Calculated properties

CoScO3 in #73; HSE06; theoretical minimum direct band gap 2.67 eV
Ba16Sr7CuU8O48 in P-1; HSE06; maximum on-site magnetic moment 0.75 μB; magnetization 0.01 T
Sr3Ge2Sb4 in #9; r²SCANh; magnetic moment per atom 0.00 μB per atom
Ti5Nb3N10 in #38; r²SCAN; weighted surface energy γ̄ (Wulff shape) 1.10 J/m^2; largest {hkl} Wulff area fraction 42 %; equilibrium morphology flatness 1.4; equilibrium crystal shape (ECS) elongation 1.13; sphericity Ψ of the equilibrium particle shape 0.80; energy of formation for a particle 5 nanometres in size -1.397 eV/atom
chalcopyrite BeSiAs2 in #122; HSE06+D3; formation energy from the elements -0.28 eV/atom
Sr2SnO4 in #55; r²SCAN; shear modulus μ 57 GPa; Young modulus 148 GPa
half-Heusler LiMgSb in #216, hydrogen interstitial (H_i); r²SCAN; binding energy of an extra hydrogen atom to the host lattice -1.67 eV; ΔV on adding one H atom 3.2 Å^3; change in total magnetic moment of the cell on adding one H atom 0.96 μB
Mg2Ta2Mo3Si2N10 (0001) in #160; r²SCAN; surface energy per unit area 0.04 J/m^2
TaO(AsO4) in Cmc21; DD-r²SCANH with spin-orbit coupling; difference between the lowest direct and fundamental band gaps (E_dir − E_g) in DD-r2SCANH 0.00 eV
KTmZrSe4 in P2/c, elements: metals; r²SCAN+rVV10; minimum anti-site pair energy 0.10 eV
Ba14PbBi6In6UO42 in #148; r²SCANh; theoretical density 7.72 g/cm3
Li2MgAl20 in #65; r²SCAN; formation energy from the elements -0.02 eV/atom
NaSr5GeSe5 in #6; r²SCAN; shear modulus μ 22 GPa; Young modulus 55 GPa
Ba12Ga3AlTe2O24 in Pm; r²SCAN+rVV10; shear modulus μ 41 GPa; Young modulus 108 GPa
ThHfO4 in #115; r²SCAN; cell volume per atom 12.7 Å³ per atom
Ag11As in C2/m, no spin; r²SCAN; theoretical density 9.99 g/cm3; E_coh 2.83 eV/atom; D(E_F) 0.252 per eV per atom
K2Sc6Te9 in #193; r²SCAN+rVV10; cell volume per atom 31.1 Å³ per atom
Ti8Ta17W7 in Fm-3m; r²SCAN; theoretical density 14.22 g/cm3; decomposition energy (negative if stable) 61 meV per atom; E_coh 7.13 eV/atom; D(E_F) 1.20 per eV per atom
EuRhAsF in #129; r²SCAN; theoretical density 8.23 g/cm3; E_coh 5.01 eV/atom; D(E_F) 0.466 per eV per atom
Tl6Cd2Br3Cl7 in Pm; r²SCAN+rVV10; cell volume per atom 28.6 Å³ per atom
Nb2B (3 3 2) in #140; r²SCAN; E_vac − E_F 4.19 eV
Ta35AgTe5Se5 in P4; r²SCAN+rVV10; B_0 95 GPa
Fe2AsP3 (1 1 0) in #6, without spin polarization; r²SCAN+rVV10 (remark: may be polar); surface energy per unit area 1.91 J/m^2
Co7AuAs16O48 in #12; r²SCAN+U; formation energy from the elements -1.38 eV/atom